First-principles data

Formula  Case  Method  Remark  Result
non-crystalline SiO2 carrying 4.1 Si-CH3 moieties per nm²  etch step (*O)3Si(CH3) + HF(g) + HF(g) → (*O)2SiF(CH3) + *OH + HF(g) (HF breaking the Si-O back bond, with a second HF as the proton's relay), reacting Si initially has nearest neighbors O at 1.62, 1.64 and 1.67 Å and C at 1.85 Å and loses its bond to the one at 1.62 Å, 1.45 nm² cell  transition-state theory on RPBE//r2SCAN+rVV10  r2SCAN+rVV10 missed its lab check on barriers; may include the release of crowding strain; one patch of a glass that a learned potential made; one site of one small amorphous model  log10 of the elementary-step rate constant in s⁻¹ from the adsorbed state at T = 25 °C -4.9; log10 of the elementary-step rate constant in s⁻¹ from the adsorbed state at T = 250 °C 1.9; log10 of the elementary-step rate constant in s⁻¹ from the adsorbed state at T = 600 °C 5.4
otherwise H-saturated Si(110)  reaction SbH3(g) → SbH2* + H* (dissociative adsorption) at two bonded surface atoms (bare Si and bare Si), surface cell area 1.25 nm²  transition-state theory on rev-vdW-DF2//r2SCAN+rVV10  r2SCAN+rVV10 missed its lab check on barriers  log10 k_ads→TS (k in s⁻¹) at 800 °C 11.6; log10 k_ads→TS (k in s⁻¹) at 1000 °C 11.7
otherwise H-covered Si(110)  reaction Si2H6(g) → SiH3* + SiH3* (dissociative adsorption; SiH3 goes to the Ge atom and SiH3 to the Si atom) at two bonded surface atoms (bare Si and bare Ge), 1.25 nm² cell  transition-state theory on HSE06-D3(BJ)//r2SCAN+rVV10 with a CCSD(T) cluster correction  r2SCAN+rVV10 missed its lab check on barriers  log10 k_ads→TS (k in s⁻¹) at 800 °C 8.8; log10 k_ads→TS (k in s⁻¹) at 1000 °C 9.3